Calculated properties

crystal	system	method	remark	result
CC(O)CHC(C)O adsorbed on Rh(211) with an O precoverage of 5.6 nm⁻²	slab cell with a surface area of 1.07 nm²	RPBE//rev-vdW-DF2	the same calculation in rev-vdW-DF2 missed its lab check on clean surfaces; the layer rearranges into a higher form than its reference, and a lower one may exist; the search may have missed a lower arrangement of the layer	E_form (ref. CH4(g), H2O(g), H2(g)) 9.59 eV; ΔΔE_ads vs. clean surface (positive = weaker binding) 1.40 eV
HfO2/SiO2 on Si(110)	Si dangling bond (backed by three Si, a centre of the Pb family) near the interface, 0.8 Å into the Si from interface 1, the upper (110) face of Si against SiO2	HSE06	one site in one model; this method failed its lab check	effective Hubbard correlation energy U of the defect at charge 0 0.72 eV
4H-SiC(11-20)/SiO2 interface structure	Si atom (bonded to 2 O at 1.61 to 1.65 Å and 2 C at 1.89 to 2.10 Å; 1.4 Å from the defect's centre; 0.5 Å into the amorphous SiO2 from the interface) at an O vacancy (charge 0; 0.6 Å into the amorphous SiO2 from the interface) in a stack	HSE06	one small model of the interface	ground-state IAO charge of Si 1.49 e
the gas-phase reaction Ru(chd)(CO)2 + B(OH)(OSiH3)2 → RuH(OB(OSiH3)2)(chd)(CO)2	second reactant: a molecular model of boron's hydroxyl; surface modeled: silica; chd: 1,3-cyclohexadiene	ωB97M-V//ωB97X-D3(BJ)	not checked against measurements; a species has a lower, rearranged form; the path may end in a higher isomer of the product	enthalpy of reaction at 298 K -37.7 kJ mol⁻¹; molar Gibbs energy change on reaction at 100 °C and a pressure of 1 bar 38.8 kJ mol⁻¹; molar Gibbs energy change on reaction at 200 °C and a pressure of 1 bar 59.9 kJ mol⁻¹; molar Gibbs energy change on reaction at 300 °C and a pressure of 1 bar 81.0 kJ mol⁻¹; molar Gibbs energy change on reaction at 400 °C and a pressure of 1 bar 102.0 kJ mol⁻¹